DFT results

| Crystal | Symmetry | Functional | Result |
|---|---|---|---|
| C4H7LiO2 | P21/c, No. 14 | r2SCAN+rVV10 | shear modulus 6.7 GPa; Young's modulus 17.2 GPa; Poisson ratio 0.29; density 1.28 g/cm³; hydrostatic bulk modulus 12.6 GPa; universal anisotropy index 1.6 |
| RbO2H2F | P-421m, No. 113 | r2SCAN meta-GGA | formation energy -1.36 eV per atom |
| Rh3In2Ga | Cmmm | r2SCAN meta-GGA | states at the Fermi level per eV per atom of its element (Rh 4d) 0.40; states at the Fermi level per eV per atom of its element (In 5s) 0.021; states at the Fermi level per eV per atom of its element (In 5p) 0.17; states at the Fermi level per eV per atom of its element (Ga 4s) 0.033; states at the Fermi level per eV per atom of its element (Ga 4p) 0.14 |
| Co4RuGa5 | P4/mmm, No. 123 | r2SCAN meta-GGA | resistivity times mean free path along worst axis 30.2 ×10⁻¹⁶ Ω m² |
| rhombohedral Ca3SiO5 | - | r2SCAN meta-GGA | electrons per atom (filled shells, Si 3p) 0.9; band centre from the valence band top (filled shells, Si 3p) -3.86 eV; electrons per atom (filled shells, O 2p) 5.3; band centre from the valence band top (filled shells, O 2p) -1.98 eV |
| Ba2RhPtN | P4/mmm, No. 123 | r2SCAN+rVV10 | net magnetic moment 0.00 μB per atom |
| NiPt(NH3)4(C2O4)2·4H2O | I222, No. 23 | r2SCAN+U+rVV10 | electron mass (along a) 13 m_e; electron mass (along b) 23 m_e |
| C11H11FN2O | P21, No. 4 | r2SCAN + SOC | r2SCAN gap with the coupling 4.15 eV |